Calculated properties

When a random O atom in amorphous 10:1:1 indium-gallium-zinc oxide (undefected) is calculated with r2SCAN with a full core hole (remark: such values missed their lab check; a learned potential made the glass), the 1-standard-deviation spread in the center of gravity of the O K-edge absorption spectrum over 32 sites is 0.28 eV, the mean O K-edge absorption centroid energy of the 3 O atoms bonded to 2 In and 1 Ga (window 528–548 eV, broadening 1 eV, energy scale calibrated to the measured peak of ZnO) is 538.28 eV, the center of gravity of the O K-edge absorption from 528 to 548 eV (mean of the 9 sites coordinated to 3 In, 1 eV broadening, energy scale calibrated to the measured ZnO peak) is 538.19 eV, the mean O K-edge absorption centroid energy of the 5 O atoms bonded to 3 In and 1 Ga (window 528–548 eV, broadening 1 eV, energy scale calibrated to the measured peak of ZnO) is 538.48 eV, the mean O K-edge absorption centroid energy of the 4 O atoms bonded to 3 In and 1 Zn (window 528–548 eV, broadening 1 eV, energy scale calibrated to the measured peak of ZnO) is 538.23 eV and the center of gravity of the O K-edge absorption from 528 to 548 eV (mean of the 8 sites coordinated to 4 In, 1 eV broadening, energy scale calibrated to the measured ZnO peak) is 538.26 eV. We ran DFT-HSE06 on an N vacancy near the interface of Si3N4 on Si(001) (0.5 Å into the Si from interface 2, at a site bonded to 3 Si) (remark: one site in one model) and found that its net spin moment of the cell at charge -1 is 0.00 μ_B and its smallest Si-Si interatomic distance across the vacant site (charge state -1) is 2.35 Å. When a surface Rh atom (bonded to H and 9 Rh, and to Si of the adsorbate; 0.1 Å above the adsorbate-free surface's top heavy atom; one of 4 alike) beside reacted Si2H6 (split into H2Si2 (on Rh) and 4 × H (on Rh)) on clean Rh(111) surface (adsorbed at an areal density of 1.01/nm²) is calculated with RPBE ΔSCF on r2SCAN+rVV10 geometries (remark: its lab check passed, but had no case like this; other products may be lower), the rhodium 3d5/2 electron binding energy below the Fermi level after calibration against a single experimental peak is 306.99 eV and the ΔEB(Rh 3d5/2) relative to the substrate line is -0.23 eV. When Al self-adatom on fcc Al(100) (unreconstructed surface) is calculated with RPBE + transition-state theory with r2SCAN vibrations (remark: the same calculation in r2SCAN missed its lab check), the decimal logarithm of the defect diffusivity in cm²/s at 300 °C is -5.0, the log10 of the surface diffusivity δD_s in cm³/s at 100 °C is -18.6, the log10 of the surface diffusivity δD_s in cm³/s at 300 °C is -15.8 and the log10 of the surface diffusivity δD_s in cm³/s at 400 °C is -15.0. When the loss of one O atom from adsorbed CO2 to the Al/Rh-terminated RhAl(110) surface, leaving CO* and O* is calculated with RPBE//rev-vdW-DF2 (remark: the reactant is unbound in this method, so this means little), the activation energy (Ea) relative to the adsorbed reactant state is 0.37 eV. We ran r2SCAN+rVV10 on the reaction B-O + HF → B-F + H-O of one molecule with one B-O bond in BSG oxide with a 4:15 B-to-Si atomic ratio (simulation cell Si30B8O72) (at one 1.38 Å bond picked for a low product, with the attacked B bonded to 3 O, and the leaving O to 2 B at an angle of 130° to the bond, at the transition state) (remark: the glass is a bond-switching model) and found that its imaginary normal-mode frequency with the remainder of the glass matrix immobilized is 937 1/cm, its internuclear distance r between the attacked boron and the leaving oxygen is 1.54 Å, its distance between the attacked B and the F of the molecule is 1.69 Å, its distance between the F of the molecule and the transferred H is 1.17 Å and its O(leaving)–H(transferred) distance is 1.22 Å. We ran r2SCAN ΔSCF on r2SCAN+rVV10 geometries on a Cl atom (in Cl3MoO; bonded to Mo, and to 2 Ru of the surface; one of 2 alike) of the adsorbed product of the step MoOCl4 → MoOCl3* + Cl* on clean Ru(0001) surface (adsorbed at an areal density of 0.99/nm²) (remark: its lab check passed, but had no case like this; the product may have lower forms) and found that its chlorine 2p3/2 electron binding energy below the Fermi level after calibration against a single experimental peak is 198.67 eV. We ran rev-vdW-DF2 on SiCl4 adsorbed on Si/Ti-terminated C54-TiSi2(131) (axes a < b < c) (remark: this method missed its lab check) and found that its adsorption energy, with more negative values meaning stronger binding is -0.80 eV and its energy of formation from HCl(g), SiH4(g) and H2(g) is -3.96 eV. When the reactant complex of the gas-phase reaction Mo(MeCp)(CO)2(NO) + Si(NH2)4 → Mo(NH2)(CO)2(NO) + Si(NH2)3(cyclo[C(CH3)CHCHCHCH]) (singlet; second reactant: a molecular model of an amino group; surface modeled: silicon nitride) is calculated with PW6B95-D3(BJ)//ωB97X-D3(BJ) (remark: not checked against measurements), the relative enthalpy ΔH at 298 K (isolated reactants taken as zero) is -22.9 kJ/mol. When a Ga atom (bonded to 4 O; 3.13 Å from the defect) at an O vacancy holding one H (charge -1; as H on metal; the missing O was bonded to 1 In, 1 Ga and 2 Zn; nearest metals Zn at 1.6 Å, In at 1.6 Å, Zn at 2.1 Å, Zn at 2.4 Å and Ga at 2.9 Å) in amorphous In-Ga-Zn oxide (In:Ga:Zn = 1:1:4) is calculated with DFT-r2SCAN (remark: not checked against measurements; a learned potential made the glass; it may ionize in a larger cell; metals trap two of the electrons, and in HSE06 such forms are almost never as stable as charge +1; without the cell's charged background, about 0.2 eV higher per unit of positive charge; with the core hole its sign may differ), the initial-state Ga 1s core-level binding energy shift relative to the Ga average in the defect-free film is 0.44 eV and the initial-state Ga 1s core-level shift (CLS) from the same atom's binding energy in the pristine structure is -0.03 eV. We ran DFT-HSE06 on wurtzite AlN with Ca on 4.17% of the cation sites and Ta on 2.08% of the cation sites (stress-free, one quasi-random Al45Ca2TaN48 cell) (remark: the same calculation in r2SCAN+rVV10 missed its lab check) and found that its ε∞,⊥ is 4.26 and its ε∞,∥ is 4.46. We ran scalar-relativistic r2SCAN on the isolated neutral Na–Ca diatomic system (different orbitals for different spins, lowest state found) and found that its net number of unpaired electrons at 1.6 Å is 1, its net number of unpaired electrons at 1.8 Å is 1, its net number of unpaired electrons at 2 Å is 1, its net number of unpaired electrons at 2.2 Å is 1, its net number of unpaired electrons at 2.4 Å is 1 and its net number of unpaired electrons at 2.6 Å is 1. We ran DFT-PBEsol on randomly distributed substitutional Ge on Si sites in nickel monosilicide in Pnma (Si-site fraction 6%, overall site fraction 3.1/100) and found that its d_min(Ge–Ge) is 2.75 Å, its shortest Ge–Si distance is 2.67 Å, its shortest Ge–Ni distance is 2.30 Å, its d_min(Si–Si) is 2.63 Å, its shortest Si–Ni distance is 2.24 Å and its d_min(Ni–Ni) is 2.60 Å. We ran DFT-r2SCAN on a Zn atom (bonded to 4 O at 1.95 to 2.26 Å) in amorphous In-Zn oxide (In:Zn = 1:2) (defect-free, quenched sample 2) (remark: such values missed their lab check; a learned potential made the glass) and found that its ⁶⁷Zn C_Q is 30.6 MHz and its electric-field-gradient (EFG) asymmetry η is 0.15. We ran rev-vdW-DF2//r2SCAN+rVV10 on the ligand transfer F* + SiCl2(CH3)2 → Cl* + SiFCl(CH3)2, which hands Cl to a top Hf atom (originally bonded to 5 F and 3 O) on F-terminated m-HfO2(-111) (18.3 F nm⁻²) (in-plane supercell area: 1.31 nm2) (remark: not checked against measurements; the ligand ends on another atom; the starting site has a lower form; the surface is metastable, as it has a lower form) and found that its E_rxn, isolated reactants to isolated products is 0.02 eV. We ran PBE0-D3(BJ)/SMD//B3LYP-D4 on the wet chemical oxidation of the Si-Si bond of Si(OH)3-SiH3 (Si cluster model) with aqueous H2O2 (4 additional explicit water molecules, 1 M etchant, stepwise oxidation) (remark: this method missed its lab check) and found that its ΔGRC relative to isolated reactants (T = 25 °C) is 9.4 kJ/mol, its ΔG(INT) vs. separated reactants (adduct, 25 °C) is 65.8 kJ/mol, its Gibbs energy at 25 °C of the 2nd TS (forming bond Si–O, breaking bonds Si–Si and O–O, 2 hydrogen transfers) minus that of the separated reactants is 80.1 kJ/mol and its Gibbs energy ΔG of the post-reactive complex relative to the reactants at infinite separation (25 °C) is -521.0 kJ/mol. When TiCl4 adsorbed on GaN(0001), with three Cl for every four top Ga atoms (coverage 0.95 per nm², intact) is calculated with r2SCAN+rVV10 (remark: not checked against measurements; the slab has an unscreened polarization field), the Ead (negative values indicate attraction to the surface) is -0.37 eV. When the aqueous conversion of [YCl2(H2O)6]⁺ (dodecahedral, singlet) to [YCl2(H2O)7]⁺ (tricapped trigonal prismatic, singlet) (balancing H2O in the liquid state) is calculated with ωB97M-V/SMD//B3LYP-D4 with 12 explicit outer waters and a learned potential's vibrations (remark: not checked against measurements; unsure by about 10 kJ/mol), the standard-state Gibbs free energy change (25 °C) is 19.0 kJ/mol. We ran ωB97M-V/SMD//B3LYP-D4 with 12 explicit outer waters and a learned potential's vibrations on the aqueous conversion of [YF3(OH)(H2O)4]⁻ (dodecahedral, singlet) to [YF3(OH)(H2O)2]⁻ (octahedral, singlet) (balancing H2O in the liquid state) (remark: not checked against measurements; unsure by about 10 kJ/mol) and found that its standard-state Gibbs free energy change (25 °C) is 10.0 kJ/mol. When 2H-phase MoSe2 (P63/mmc) with 2.08% P-for-Se substitution (dopant concentration 6.7×10²⁰ cm⁻³) (layered bulk, periodic dopants (q = 0), undoped r2SCAN+rVV10 cell, w/o SOC) is calculated with TASK on r2SCAN+rVV10 geometries (remark: the same calculation in HSE06 missed its lab check), the hole optical mass from rigid-band filling of the pure host to the same carrier concentration is 0.949 mₑ and the unscreened plasma frequency ħω_p (rigid-band model of the undoped host, same hole density) is 0.989 eV. When TiI4 adsorbed on clean TiN(100) (1.16 nm² periodic slab model) is calculated with r2SCAN+rVV10 (remark: not checked against measurements), the molecular E_ads, negative for exothermic adsorption is -4.49 eV. When the aqueous conversion of [Zn(C3H10N2)(H2O)4]²⁺ (octahedral, singlet, ligand bound by 2 amine N) to [Zn(C3H10N2)(H2O)2]²⁺ (tetrahedral, singlet, ligand bound by 2 amine N) (balanced by liquid water; ligand, in any protonation state: 1,3-diaminopropane) is calculated with ωB97M-V/SMD//B3LYP-D4 with no outer waters (remark: not checked against measurements), the standard-state Gibbs free energy change (25 °C) is 6.3 kJ/mol. When the isolated neutral Kr–Ir diatomic system (lowest state identified, negative values mean the iridium end is negative) is calculated with scalar-relativistic r2SCAN, the dipole moment at a separation of 2.4 Å is -2.67 D, the dipole moment at a separation of 2.6 Å is -2.23 D and the dipole moment at a separation of 2.8 Å is -1.77 D. When a Si atom (in C4H13N2Si; bonded to H and 2 N, and to N of the surface) of the adsorbed product of the step N-H* + SiH(NMe2)3 → N-SiH(NMe2)2* + HNMe2 on (0001) surface of β-Si3N4 with NH2 and NH coverages of 6.0 and 6.0 nm⁻² (adsorbed at an areal density of 0.67/nm²) is calculated with HSE06 ΔSCF on r2SCAN+rVV10 geometries (remark: not checked against measurements; the product may have lower forms), the core-level Si 2p3/2 binding-energy shift (relative to Si bonded to H and 3 N in gaseous SiH(NMe2)3) is -1.06 eV. We ran DFT-HSE06 on C_O + F near the interface of amorphous HfO2 on amorphous In2O3 (6.4 Å into the a-In2O3 from interface 1) (remark: one site in one model) and found that its net spin moment of the cell at charge +3 is 0.00 μ_B. We ran DFT (LDA) on Y–Ti co-doped polar o-phase HfO2 (Pca2_1) with Y on 12.5% and Ti on 6.25% of cation sites, compensated by vacancies on 3.12% of O sites (fully relaxed (zero stress), one Hf26Y4Ti2O62 SQS realization, single ferroelectric domain, Voigt axes 1 ∥ long lattice vector and 3 ∥ P counted from fluorite) (remark: not checked against measurements; the polar phase is strongly distorted) and found that its stiffness coefficient C11 is 376 GPa, its stiffness coefficient C22 is 405 GPa, its stiffness coefficient C33 is 403 GPa, its stiffness coefficient C23 is 141 GPa, its stiffness coefficient C13 is 123 GPa and its stiffness coefficient C12 is 158 GPa. When CHNH(ads) → CNH(ads) + H(ads) on the Cu(111) surface is calculated with harmonic transition-state theory on RPBE//rev-vdW-DF2, the log10(kf/s⁻¹) at 200 °C is 6.7, the log10(kf/s⁻¹) at 300 °C is 8.0, the log10(kf/s⁻¹) at 400 °C is 8.8 and the log10(k_rev/s⁻¹) at 300 °C, per site at unit coverages is 5.9. When free-standing monolayer 2H-MoSe2 is calculated with dielectric-dependent range-separated hybrid r2SCAN (remark: such values missed their lab check), the valence band edge position relative to vacuum is -5.99 eV. We ran r2SCAN + a Boltzmann size-effect model on LiRhIn2 in Fm-3m ((001) single crystal, in-plane transport perpendicular to [110], fully diffuse surface scattering (p = 0)) (remark: not checked against measurements; its bulk resistivity comes from a calculation that missed its lab check) and found that its square-wire resistivity at 295 K and 5 nm linewidth is 28.2 micro-ohm cm, its square-wire resistivity at 295 K and 10 nm linewidth is 18.0 micro-ohm cm and its square-wire resistivity at 295 K and 20 nm linewidth is 13.0 micro-ohm cm. When solid W(C2H4)2(CO)4 (molecular crystal, space group Aea2, 2 formula units per primitive cell) is calculated with r2SCAN-D4//rev-vdW-DF2 (remark: the same calculation in rev-vdW-DF2 missed its lab check on differences between like compounds), the static energy of sublimation ΔE_sub, phonons and molecular vibrations excluded is 73.8 kJ/mol, the enthalpy of sublimation at 298 K is 68.1 kJ/mol and the D4 dispersion correction to the static sublimation energy is 45.8 kJ/mol. When the etch step (*Si)2SiF2 + HF(g) → (*Si)SiF3 + *SiH (HF breaking the Si-Si back bond; once the site has reacted with 1 HF) on (2×1)-reconstructed Si(100) carrying one H on every dimer atom (in-plane supercell area: 1.18 nm2) is calculated with ωB97M-V//r2SCAN+rVV10 with a CCSD(T) cluster correction (remark: not checked against measurements), the adsorption energy before reaction (negative if bound) is -0.26 eV and the reaction energy with the separated reactants as the zero of energy is -1.27 eV. When interstitial C in alpha-Al2O3 in R-3c (charge +4, no free-carrier scattering, 1e20 defects/cm³) is calculated with PBEsol (partly with r2SCAN force constants) + T-matrix and Boltzmann transport (remark: the same calculation in r2SCAN missed its lab check on dopants that give free carriers; the defect's scattering is probably a little low), the average rate of phonon scattering by defects at 2 THz is 1.4 ns⁻¹, the average rate of phonon scattering by defects at 3 THz is 6.7 ns⁻¹, the average rate of phonon scattering by defects at 4 THz is 25 ns⁻¹, the average rate of phonon scattering by defects at 6 THz is 250 ns⁻¹, the average rate of phonon scattering by defects at 8 THz is 280 ns⁻¹ and the average rate of phonon scattering by defects at 12 THz is 300 ns⁻¹.